First-principles data

A surface Mg atom (bonded to 5 O, and to O of the adsorbate; 0.1 Å above the adsorbate-free surface's top heavy atom; one of 4 alike) beside intact adsorbed Si(OEt)4 on clean MgO(100) (coverage 0.71 × 10¹⁴ cm⁻²) was studied in PBEsol ΔSCF on r²SCAN+rVV10 geometries (remark: its lab check passed, but had no case like this; its calibration, in a metal, may not carry over), where its binding energy Eb of the magnesium 2p3/2 level with respect to the vacuum level of the surface without adsorbates (calibrated to one measured line) equals 53.61 eV.